Computed values

formula	space group	functional	remark	result
chalcopyrite CdSiAs2	I-42d	a calculation of effective masses (r2SCAN on HSE06's structure, without spin-orbit coupling)	-	⟨mh*⟩ 0.30 m_0; smallest principal effective mass of holes 0.18 m_0; mh* along the heaviest direction 0.46 m_0; density of states effective mass of holes mdh 0.32 m_0; vertical energy spacing from the valence band edge to the next band below 0.28 eV; smallest energy separation to the next band among states near the valence band maximum 0.20 eV
ScSb15O24	Pm	r2SCAN, averaged at 300 K, over all directions	-	⟨mh*⟩ 5.14 m_0
AlGeO3	P-31m	r2SCAN+rVV10, without spin-orbit coupling, averaged at 300 K, over all directions	-	⟨mh*⟩ 0.78 m_0
Sn7Ba16CS32	P1	r2SCAN+rVV10, without spin-orbit coupling, averaged at 300 K, over all directions	or more	⟨mh*⟩ 50.00 m_0